r2SCAN molecular dynamics predicts that the recoil ejection of HfCl from the surface of amorphous HfO2 with 6.7 OH per nm², then modified (OH replaced by Cl: 6.7 per nm²) (kick along the outward normal to the group HfCl as a whole, which has 2 Hf-O and 3 Hf-Cl bonds to the surface and whose Hf lies 2.37 Å below the highest atom, 1.19 nm² cell at 0 K, one trajectory after a recoil of 15.26 eV, the departing fragment being the kicked atoms with any ligands that hung on them, less any that have broken away) (remark: a learned potential made the glass) has a magnetic moment within the departing fragment's atomic spheres at 158.71 fs of 0.00 Bohr magnetons, a magnetic moment within the departing fragment's atomic spheres at 197.01 fs of 0.00 Bohr magnetons and a magnetic moment within the departing fragment's atomic spheres at 240.72 fs of 0.00 Bohr magnetons.
r2SCAN molecular dynamics gives the recoil ejection of SiH from the surface of (0001) surface of β-Si$_{3}$N$_{4}$ bearing 6.0 Si-H and 6.0 NH per nm² (simulated at 0 K in a 1.50 nm² cell, one trajectory: SiH (3 Si-N bonds to the surface, Si 1.16 Å below the highest atom) kicked as a whole along the outward normal with 19.9 eV, the departing fragment being the kicked atoms plus any ligands held on them, less any that have broken away) (remark: may be off, as the trajectory didn't conserve energy well) a magnetic moment within the departing fragment's atomic spheres at 225.44 fs of 0.00 Bohr magnetons, a magnetic moment within the departing fragment's atomic spheres at 270.78 fs of 0.00 Bohr magnetons and a magnetic moment within the departing fragment's atomic spheres at 409.26 fs of 0.00 Bohr magnetons.